Computed values

crystal  space group  case  functional  result
Y$_2$CaS$_4$  Pnma  -  G0W0 with spin-orbit coupling  calculated electronic band gap 3.07 eV
NiPtF6  R-3  -  r2SCAN meta-GGA  phonon mean-free-path at a normalised accumulated thermal conductivity of 0.5 at 300 K (Peierls–Boltzmann equation, r²SCAN) 38.6 nm; four-phonon (4ph) share of scattering among the phonons responsible for heat transport at 300 K from the Peierls–Boltzmann equation in r2SCAN 7.0 %
lead zirconate (PbZrO$_3$)  R-3  -  r2SCAN+rVV10  lattice thermal conductivity along the most conductive direction at 300 K (BTE, r2SCAN) 6.51 W/(m K)
gamma''-iron mononitride (110)  -  spin-unpolarized  DFT (PBEsol)  workfunction 5.11 eV
AuPd$_4$B  C2/c  -  r2SCAN meta-GGA  net spin moment 0.00 μ_B/atom
Sn$_3$TiO$_8$  Immm  -  HSE06 hybrid DFT  largest principal value of the lattice thermal conductivity tensor at 300 K (HSE06, phonon BTE) 25.98 W/(m K)
CdMg$_3$Se$_4$  P-43m  -  a fit to the RPA's screening (on r2SCAN's bands)  range-separation parameter μ 1.15 Å⁻¹
MoB  I41/amd  (105) surface  r2SCAN meta-GGA  E$_{surf}$ 3.09 J/m²
KDyCdTe3  Cmcm  (041) surface  r2SCAN+rVV10  E$_{surf}$ 0.39 J/m²
lithium disilicate (Li$_2$Si$_2$O$_5$)  Ccc2  -  DD-RSH-CAM  calculated electronic band gap 10.06 eV
RhCaP  Pnma  -  r2SCAN+rVV10, with independent particles  Im(ñ) of the film at 365 nm 1.79; index of refraction of the film at 365 nm 2.51
Ag$_2$Pt  P-3m1  -  the Boltzmann equation for a metal (on r2SCAN's electron-phonon coupling, with PBEsol's spin-orbit correction)  conduction-electron mean free path at 300 K calculated with r2SCAN plus any correction for spin-orbit interaction 28.9 nm; resistivity due to phonon scattering at 300 K, calculated with the r2SCAN functional and any correction for spin-orbit interaction 4.33 μΩ-cm; r2SCAN square-wire resistivity ρ (w = 8 nm, T = 300 K, any SOC correction included) 12.3 μΩ-cm; τ$_{Drude}$(300 K) 25.4 fs; ratio of worst-direction to best-direction resistivity in r2SCAN, after any SOC correction 1.57; electrical resistivity due to phonon scattering at 300 K in the direction of highest conductivity (r²SCAN plus any spin-orbit coupling correction) 3.81 μΩ-cm
Cu$_4$Pr$_2$CaP$_4$  P-3m1  -  r2SCAN meta-GGA  T$_{vis}$ (daylight, 200 nm thick film) 0.00 %; plasmonic figure of merit −ε′/ε″ at 555 nm 0.00; reflectivity at 555 nm 46 %; variation of reflectance R with polarisation at 555 nm 8 points
CdInAlTe4  I-4  -  strained cells' levels (r2SCAN, without spin-orbit coupling)  deformation potential constant E$_1$ for electrons 1.1 eV
strontium metaphosphate (SrP$_2$O$_6$)  P2$_1$/c  -  an optimally tuned hybrid (PBE-based, with a spin-orbit correction)  calculated difference between the minimum direct gap and the fundamental gap with the optimally tuned hybrid functional 0.00 eV
MnGa2O2F4  P42/mnm  -  r2SCAN meta-GGA  density 5.02 g/cm3; ΔE vs. competing phases 96 meV atom⁻¹; cohesive energy E$_c$ 4.51 eV per atom